Simulation summary

transition-state theory on optB88-vdW//r²SCAN+rVV10 run on bare Cu(111) slab, dimethylbis(methylcyclopentadienyl)hafnium adsorbed on a full inhibitor layer of aniline (bound by aniline → C6H6N* + ½ H2; 5.4 per nm²), at a gas pressure of 10 Pa, in a 1.48 nm² simulation cell (remark: not checked against measurements; with estimated vibrations) finished: log10 of the equilibrium fractional coverage by the intact molecule at 250 °C, ignoring reactions = -8.8
transition-state theory on rev-vdW-DF2//r²SCAN+rVV10 run on model native oxide of Mo: a-MoO3, 4.1 OH nm⁻², reaction [C2H5O]* + Ru(tmm)(CO)3 → [C2H5O]Ru(tmm)(CO)2* + CO (Ru(tmm)(CO)3 = tricarbonyl(trimethylenemethane)ruthenium) at a full inhibitor layer of ethanol (bound by EtOH + OH* → C2H5O* + H2O; 3.4 per nm²), at a gas pressure of 10 Pa, in a 1.46 nm² simulation cell (remark: not checked against measurements; a higher saddle may lie on the way; a structure isn't fully relaxed; no saddle was found; one patch of a glass that a learned potential made; the products lie above the transition state; with estimated vibrations) finished: log10 of net reaction events per site per second at 150 °C, disregarding competing reactions = -14.3, log10 of net reaction events per site per second at 250 °C, disregarding competing reactions = -11.3, log10 of net reaction events per site per second at 350 °C, disregarding competing reactions = -9.2
HSE06-D3(BJ)//r²SCAN+rVV10 run on NH2/H-terminated Si(100)-(2×1) (one of each per dimer, all NH2 on the same side of the dimer row), reaction N-H* + Hf(MeCp)2Me(OMe) → N-Hf(MeCp)2Me* + MeOH (Hf(MeCp)2Me(OMe) = methoxo(methyl)bis(methylcyclopentadienyl)hafnium), lateral cell area: 1.18 nm² (remark: not checked against measurements) finished: reaction energy with the products still adsorbed, referenced to the separated reactants = -0.29 eV, energy of the separated products relative to the separated reactants = 0.14 eV, overall energy change from isolated reactants to isolated products (with annealing of the surface) = -0.08 eV, energy required to desorb the gaseous product = 0.43 eV
transition-state theory on rev-vdW-DF2//r²SCAN+rVV10 run on amorphous SiO2 surface with an OH density of 4.1 nm⁻², reaction O-[C3H9Si]* + GaMe3 → O-GaMe2* + [C3H9Si]Me (GaMe3 = trimethylgallium) at a full inhibitor layer of (dimethylamino)trimethylsilane (bound by SiMe3(NMe2) + H* → SiC3H9* + C2H7N; 2.8 per nm²), at a gas pressure of 10 Pa, in a 1.45 nm² simulation cell (remark: not checked against measurements; one patch of a glass that a learned potential made; the slab has a lower form; with estimated vibrations) finished: log10 of net reaction events per site per second at 150 °C, disregarding competing reactions = -25.0, log10 of net reaction events per site per second at 250 °C, disregarding competing reactions = -20.8, log10 of net reaction events per site per second at 350 °C, disregarding competing reactions = -17.9
optB88-vdW//r²SCAN+rVV10 run on bare W(110) slab, reaction HfCp(NMe2)3 → Hf(C5H5)(NMe2)2* + NMe2* (HfCp(NMe2)3 = (cyclopentadienyl)tris(dimethylamido)hafnium) at a full inhibitor layer of butyltrihydroxysilane (bound by Si(nBu)(OH)3 → SiC4H11O3* + ½ H2; 5.4 per nm²), less one molecule per cell,, lateral cell area: 1.48 nm² (remark: not checked against measurements; from a constrained structure, not a true saddle; the reference layer relaxed to a lower form) finished: transition-state energy relative to the separated reactants = 8.22 eV, barrier height measured from the adsorbed state = 9.20 eV, change in transition-state energy due to the inhibitor (inhibited − uninhibited, most favorable site on each) = 10.46 eV
r²SCAN+rVV10 run on amorphous Al2O3 surface with an OH density of 7.2 nm⁻², reaction O-H* + Ru(acac)3 → O-Ru(acac)2* + Hacac (Ru(acac)3 = tris(acetylacetonato)ruthenium), lateral cell area: 2.22 nm² (remark: one patch of a glass that a learned potential made; other bonds change too; the product isn't quite the equation's; the slab has a lower form) finished: product-state length of the newly formed Ru–O bond = 2.00 Å
transition-state theory on rev-vdW-DF2//r²SCAN+rVV10 run on hydroxylated monoclinic ZrO2(-111), with 4.5 bridging OH per nm², reaction Ru(acac)3 → Ru(acac)2* + acac* (Ru(acac)3 = tris(acetylacetonato)ruthenium), 1.33 nm² cell, gas at 10 Pa (remark: this method missed its lab check on sticking probabilities; a lower, reacted state exists; with estimated vibrations) finished: log10 of the rate constant from the adsorbed state in s⁻¹ at 250 °C = 2.0
optB88-vdW//r²SCAN+rVV10 run on bare Pt(111) slab, reaction C4H9S* → C4H9* + S* at a full inhibitor layer of butanethiol (bound by BuSH → C4H9S* + ½ H2; 5.4 per nm²), lateral cell area: 1.67 nm² (remark: r2SCAN+rVV10 missed its lab check on layers' densities and losses; the reference surface relaxed to a lower form) finished: energy barrier = 0.76 eV
transition-state theory on r²SCAN+rVV10 run on OH-terminated monoclinic HfO2(-111) (2.3 terminal and 2.3 bridging OH nm⁻²), reaction O-H* + MoO2Cl2 → O-MoO2Cl* + HCl at a full inhibitor layer of butanethiol (bound by BuSH + OH* → C4H9S* + H2O; 3.8 per nm²), at a gas pressure of 10 Pa, in a 1.31 nm² simulation cell (remark: not checked against measurements; from a constrained structure, not a true saddle; the inhibitors move aside, over an unknown barrier; the products lie above the transition state; with estimated vibrations) finished: log10 of the prefactor of the reaction from the adsorbed state in s⁻¹ at 400 °C = 13.0, log10 of the rate constant from the adsorbed state in s⁻¹ at 400 °C = 2.9
transition-state theory on optB88-vdW//r²SCAN+rVV10 run on Co(0001), with a full layer of H in fcc hollows, reaction Ru(tmm)(CO)3 → C7H5O3Ru* + H* (by C-H scission; Ru(tmm)(CO)3 = tricarbonyl(trimethylenemethane)ruthenium), 0.84 nm² cell, gas at 10 Pa (remark: r2SCAN+rVV10 missed its lab check on sticking probabilities; another reaction may be faster; assumes that the H is carried off; with estimated vibrations) finished: log10 of net reaction events per site per second at 150 °C, disregarding competing reactions = -22.7, log10 of net reaction events per site per second at 250 °C, disregarding competing reactions = -18.7, log10 of net reaction events per site per second at 350 °C, disregarding competing reactions = -16.0, log10 of net reaction events per site per second at 450 °C, disregarding competing reactions = -14.0
r²SCAN+rVV10 run on clean (111) face of CoSi2 exposing a Si-Co-Si triple layer, reaction [C4H9S]* + Hf(NMe2)4 → NMe2* + [C4H9S]Hf(NMe2)3 (Hf(NMe2)4 = tetrakis(dimethylamido)hafnium) at a full inhibitor layer of butanethiol (bound by BuSH → C4H9S* + H*; 3.6 per nm²), less one molecule per cell,, lateral cell area: 1.10 nm² (remark: not checked against measurements) finished: transition-state energy relative to the separated reactants = 0.21 eV, barrier height measured from the adsorbed state = 1.28 eV, reaction energy with the products still adsorbed, referenced to the separated reactants = 0.16 eV, energy of the separated products relative to the separated reactants = 0.39 eV
transition-state theory on r²SCAN+rVV10 run on bare C54 TiSi2(001) surface, reaction C2H5O* → C2H4 + OH* at a full inhibitor layer of ethanol (bound by EtOH → C2H5O* + H*; 5.1 per nm²), lateral cell area: 1.57 nm² (remark: this method missed its lab check on layers' densities and losses; a lower path may exist; the loss may only thin the layer; the slab has a lower form) finished: log10 of net reaction events per site per second at 150 °C, disregarding competing reactions = -4.7, log10 of net reaction events per site per second at 250 °C, disregarding competing reactions = -1.4, log10 of net reaction events per site per second at 350 °C, disregarding competing reactions = 0.9, log10 of net reaction events per site per second at 450 °C, disregarding competing reactions = 2.6
transition-state theory on r²SCAN+rVV10 run on hydroxylated hexagonal La2O3(0001) (10.0 OH/nm²), reaction [C4H9S]* + Ru(tmm)(CO)3 → [C4H9S]Ru(tmm)(CO)2* + CO (Ru(tmm)(CO)3 = tricarbonyl(trimethylenemethane)ruthenium) at a full inhibitor layer of butanethiol (bound by BuSH + OH* → C4H9S* + H2O; 5.8 per nm²), less one molecule per cell,, at a gas pressure of 10 Pa, in a 1.20 nm² simulation cell (remark: not checked against measurements; a higher saddle may lie on the way; a spectator ligand has slipped on or left its metal; an unconfirmed saddle; other bonds change too; the slab has a lower form; the surface has many forms, and lower ones may exist; with estimated vibrations) finished: log10 of net reaction events per site per second at 150 °C, disregarding competing reactions = -33.7, log10 of net reaction events per site per second at 250 °C, disregarding competing reactions = -27.5, log10 of net reaction events per site per second at 350 °C, disregarding competing reactions = -23.3
transition-state theory on ωB97M-V//r²SCAN+rVV10 run on amorphous Ta2O5 surface with an OH density of 4.7 nm⁻², reaction O-H* + MoCp2H2 → O-MoH(C5H5)2* + H2 (MoCp2H2 = bis(cyclopentadienyl)dihydridomolybdenum), at a gas pressure of 10 Pa, in a 1.27 nm² simulation cell (remark: not checked against measurements; a structure isn't fully relaxed; one patch of a glass that a learned potential made; the slab has a lower form) finished: log10 of the rate coefficient for desorption of the gaseous product in s⁻¹ at 250 °C = 12.7
transition-state theory on HSE06-D3(BJ)//r²SCAN+rVV10 run on β-Si3N4(0001) with 6.0 OH and 6.0 NH per nm², carrying the product of O-H* + RuCpEt(CO)2 → O-Ru(C5H5)(CO)2* + C2H6, H2 adsorbed, at a gas pressure of 10 Pa, in a 1.50 nm² simulation cell (remark: not checked against measurements; the slab has a lower form) finished: log10 of the equilibrium fractional coverage by the intact molecule at 250 °C, ignoring reactions = -7.6
optB88-vdW//r²SCAN+rVV10 run on bare Ru(0001) slab, reaction C8H20NSi* → CH2* + C7H18NSi* at a full inhibitor layer of butyl(dimethylamino)dimethylsilane (bound by SiMe2(nBu)(NMe2) → SiC8H20N* + ½ H2; 1.9 per nm²), lateral cell area: 1.57 nm² (remark: r2SCAN+rVV10 missed its lab check on layers' densities and losses) finished: energy barrier = 0.34 eV